Simulation summary

Calculations on Ti substituting for Cu in Cu3AsS4 [P-43m] (1 in 12) with HSE06 (remark: doubtful: it includes the strain energy of another functional's geometry) yield a substitutional energy of -2.04 eV.
Calculations on Se_{S} (next to 2 As) in As2S5 [Fdd2] (sublattice concentration 1/30) with MACE-MPA-0 (machine-learned potential) yield a substitutional energy of 0.04 eV.
Calculations on a (10-10) slab of Mg3Pd2Ag3 [P-62m] (18.8 Å thick) with mBEEF (remark: doubtful: it includes the strain energy of another functional's geometry) yield a specific surface energy of 1.19 J m-2.
With GGA-PBEsol, we obtain for a (11-20) slab of KTbS2 [R-3m] (8.0 Å thick) (remark: doubtful: the run may have ended in a false, metastable or unconverged electronic or spin state) a specific surface energy of 0.74 J m-2.
With HSE06, we obtain for Au4Ag3In2 [C2/m] a DOS near E_F (about ±0.4 eV) of 0.251 states/eV per atom.
Calculations on Pb_{i}^0 in CaPb4S5 [I4/m] (30-atom cell, μ_i = μ_i(pure element)) with LDA yield an E_f of 3.25 eV.
With r²SCAN, we obtain for H_{i}^0 in La3FeGa3Ge2 [P31m] (27 atoms per supercell) a maximum host-atom displacement Δr_max of 0.189 angstrom.
Calculations on Mg3La3Cu3As5P [P31m] with HSE06 yield an electron effective mass m* of 0.47 mₑ.